First-principles data

| formula | symmetry | functional | unit-cell parameter a [Å] | unit cell dimension c [Å] |
|---|---|---|---|---|
| cesium zinc hydride Cs3ZnH5 | #140 | DFT (r2SCAN) | 8.247 | 12.21 |